DFT results

compound; symmetry; experiment; method; K0 [GPa]
NaTeOF5; P1, #1; -; DFT (r2SCAN); 11
Cd3Ag2Mg3Ca4As8; P3m1, #156; -; DFT (r2SCAN); 56
SnZnHgCuLi3SiS8; P1, #1; -; DFT (r2SCAN); 51
Hf6PbO13; P-1, #2; -; DFT (r2SCAN); 170
Hf2Si2SbAs; Pmma, #51; -; DFT (r2SCAN); 122
NbAu2; I4/mmm; -; DFT (r2SCAN); 171
Ba4PoO6; R-3c, #167; -; DFT (r2SCAN); 77
AuRhLaSi; Cmcm, #63; -; DFT (PBEsol); 124
GaSbO4; P-421m, #113; -; r2SCAN+rVV10; 220
TlAuS2; P4212; -; DFT (r2SCAN); 28
PaGdO4; P4/mmm, #123; -; DFT (r2SCAN); 208
rhombohedral NbKO3; -; NbKO3 (orthorhombic, Amm2): bulk modulus 143 GPa (300 K, isothermal, Murnaghan fit up to 12 GPa, X-ray diffraction under pressure); DFT (r2SCAN); 124